Simulation summary

| formula | case | method | remark | ¹⁷O C_Q [MHz] |
|---|---|---|---|---|
| amorphous InGaZnO₄ (a-InGaZnO₄) | O atom (bonded to 1 In, 1 Ga and 1 Zn; 3.67 Å from the defect) at interstitial H (charge -1; as a hydroxyl; nearest metals Ga at 2.5 Å, Ga at 2.7 Å, In at 2.8 Å, Ga at 3.2 Å and Zn at 3.2 Å) | LAK on r2SCAN geometries | such values missed their lab check; a learned potential made the glass; it may ionize in a larger cell; metals trap two of the electrons, and in HSE06 such forms are almost never as stable as charge +1; includes a lasting rearrangement of the glass | 5.00 |